DFT results

Q: What does mBEEF give for the (100) surface of CuAl2-type NiTa₂ [I4/mcm] (9.2-Å-thick slab)?
A: The vacuum work function is 3.71 eV.

Task: estimate the PBEsol result for the (110) surface of Zn₂Ni₃Ti [P4/mmm] (7.7-Å-thick slab).
Answer: electronic DOS in a window of about ±0.2 eV centered on the Fermi energy 0.711 states/eV per atom

Task: estimate the PBEsol result for the (112̄0) surface of PdCo₃Ti₄ [R3̄m] (4.2-Å-thick slab).
Answer: vacuum work function 4.07 eV

Q: What does PBEsol give for ZnCdBeTe₃ [P3m1]?
A: The lowest zone-center optical phonon frequency (negative if imaginary) is 30.89 cm-1.